Simulation summary

Formula  Symmetry  Method  Remark  Calculated lowest direct bandgap [eV]
GeSe3  P21/m, #11  HSE  doubtful  0.433